Calculated properties

* α-cristobalite SiO2(101) with 4.9 Cl per nm², recoil ejection of Cl from the surface, kick along the outward normal to the Cl atom, which has 1 Cl-Si bond to the surface and is outermost, 1.63 nm² cell at 0 K: RPBE on r2SCAN geometries (remark: not checked against measurements) ΔE for removal of neutral Cl to infinity (all atoms frozen) 4.69 eV
* H-terminated Si(100)-(2×1) (one H per dimer atom) after addition of 2.5 HF per nm², recoil ejection of SiF3 from the surface, whole SiF<sub>3</sub> group kicked along the outward surface normal, 1 Si–Si bond to the surface, group's Si atom 0.93 Å below the topmost atom, 1.18 nm² cell, 0 K: DFT-r2SCAN (remark: this method missed its lab check on differences between elements' cohesive energies) energy cost of removing a neutral SiF<sub>3</sub> group with both fragment and surface held rigid 2.85 eV